Simulation summary

neutral Ru atom interacting with a neutral La atom in vacuum, lowest-energy state found, with respect to the isolated atoms | scalar-relativistic r2SCAN (remark: not checked against measurements) | two-body interaction energy at 0.8 Å separation: 656.3 eV | two-body interaction energy at 0.9 Å separation: 410.1 eV | two-body interaction energy at 1 Å separation: 251.8 eV